{"formula": "In₂AgTe₃I", "sg": "#8", "case": "(010) surface plane, 11.1 Å thin film", "xc": "sX-LDA", "remark": "doubtful: it includes the strain energy of another functional's geometry", "surface formation energy [J/m2]": 0.42}
{"formula": "Sn2Si7C", "sg": "R3m", "case": "(11-20) surface, 5.8 Å film", "xc": "SOGGA", "workfunction [eV]": 4.74}
{"formula": "Pd₃B", "sg": "#62", "case": "Ag substituting for Pd (13-fold site), 1/24 substitution", "xc": "HSE03", "DOS within ~0.4 eV of EF [states/eV per atom]": 0.297}
{"formula": "cinnabar CdTe", "case": "Ni substituting for Cd, 8.33% Ni-doped", "xc": "HSE06 hybrid DFT", "calculated max. energy gap near EF [eV]": 0.920, "calculated HOMO-LUMO energy gap ΔEHL [eV]": 0.920, "measured": "undoped CdTe (F-43m): band gap 1.56 eV (0 K)"}
{"formula": "ULi₃O₄", "sg": "#139", "case": "neutral U vacancy, 40-atom supercell", "xc": "r2SCAN meta-GGA", "total spin moment ms of the cell [μB]": 1, "largest on-site spin moment [μB]": 0.364}
{"formula": "Ni8Sn2Sb", "sg": "Immm", "case": "neutral Sn vacancy, 33-atom cell, from the pure elements", "xc": "BEEF-vdW", "remark": "doubtful: it includes the strain energy of another functional's geometry", "ΔEf [eV]": 2.50}
{"formula": "Y₂BaO₄", "sg": "#227", "case": "neutral Y self-interstitial, 28-atom supercell", "xc": "HISS", "remark": "doubtful", "total spin moment ms of the cell [μB]": 0.500, "largest on-site spin moment [μB]": 0.037}
{"formula": "MoWZn₂N₄", "sg": "#187", "case": "(112̄0) surface plane, 4.3 Å thin film", "xc": "r2SCAN meta-GGA", "⟨dNN⟩ [angstrom]": 1.858, "slab thickness between the outermost nuclei [angstrom]": 3.397, "minimum distance between any two atoms [angstrom]": 1.837}
{"formula": "Pb₄Mg₄S₇Se", "sg": "#12", "case": "neutral Mg vacancy (next to 5 S and 1 Se), 32-site supercell, all Δμ = 0 relative to the elemental phases", "xc": "GGA-PBEsol", "ΔEf [eV]": 4.10}
{"formula": "InLaCa₂Se₃S", "sg": "#6", "xc": "HSE06 hybrid DFT", "ΔEf [eV per atom]": -1.81}
{"formula": "Cd2SeTe", "sg": "Pmn21", "xc": "SevenNet-0 (machine-learned potential)", "average volume per atom [A^3/atom]": 33.0}
{"formula": "RuKO₃", "sg": "#14", "xc": "HSE06 hybrid DFT", "unit-cell parameter a [angstrom]": 7.270, "cell parameter along the b axis [angstrom]": 5.448, "unit-cell parameter c [angstrom]": 11.58, "crystallographic density Dx [g/cc]": 3.096, "⟨dNN⟩ [angstrom]": 1.956, "conventional unit-cell parameter β [deg]": 118.3}
{"formula": "Ge₃Si₄", "sg": "#166", "case": "neutral Si vacancy (site 4 of 4), 42-atom supercell", "xc": "r2SCAN meta-GGA", "average outward movement of the atoms coordinating the defect site [angstrom]": -0.313, "largest host-atom relaxation distance [angstrom]": 0.464}
{"formula": "Pt3Ni2Al", "sg": "Cmmm", "case": "(010) surface, 11.6 Å film", "xc": "HSE06 hybrid DFT", "DOS within ~0.2 eV of EF [states/eV per atom]": 0.256, "spin polarization near the Fermi level [%]": -8.69}
{"formula": "InMg₈", "sg": "#139", "case": "neutral Mg vacancy (next to 1 In and 11 Mg), in the magnesium-rich limit, using a cell of 27 atoms", "xc": "PET-OMat-S (machine-learned potential)", "ΔEf [eV]": 0.73}
{"formula": "NbTi₅C₂N₄", "sg": "#156", "case": "neutral Ti vacancy (site 4 of 5), 48-atom supercell", "xc": "GGA-PBEsol", "DOS within ~0.4 eV of EF [states/eV per atom]": 0.301}
{"formula": "Al₁₁RhCa", "sg": "#2", "case": "neutral Al vacancy (next to 8 Al and 2 Rh), 26-atom supercell", "xc": "HISS+SOC", "DOS within ~0.4 eV of EF [states/eV per atom]": 0.300}
{"formula": "MgScNiCu", "sg": "F-43m", "case": "(110) surface, 4.4 Å film", "xc": "DFT-LDA", "workfunction [eV]": 2.97}
{"formula": "Cu₂Ge₃O₈", "sg": "#12", "xc": "r²SCAN+D3(BJ)-ATM", "remark": "not the ground state", "magnetic moment per atom [Bohr magnetons per atom]": 0.15}
{"formula": "BiSc₃Se₄S₂", "sg": "#11", "xc": "DFT-LDA", "remark": "doubtful: it includes the strain energy of another functional's geometry", "energy of mixing ΔE_mix (reference states: Sc₃BiS₆ and Sc₃BiSe₆, both in space group P21/m) [meV atom⁻¹]": 9.100}
{"formula": "SnZn₂SiN₄", "sg": "#31", "xc": "AM05", "remark": "doubtful: it includes the strain energy of another functional's geometry", "ΔEf [eV per atom]": -0.52}
{"formula": "Al₂RuTi", "sg": "#216", "case": "Zr substituting for Ti, 1/16 substitution", "xc": "LAK", "remark": "doubtful: it includes the strain energy of another functional's geometry", "ΔE_sub [eV]": 0.42}
{"formula": "NiRuSrO₆", "sg": "#149", "case": "Mn substituting for Ru, 25% Mn-doped", "xc": "r2SCAN meta-GGA", "DOS within ~0.4 eV of EF [states/eV per atom]": 0.313, "spin polarization near the Fermi level [%]": 88.26, "total spin moment ms of the cell [μB]": 7, "largest on-site spin moment [μB]": 2.157}
{"formula": "PdAl5", "sg": "I4/mcm", "case": "Sn substituting for Al (9-fold site), 1 in 40", "xc": "GGA-PBEsol", "ΔE_sub [eV]": 0.27}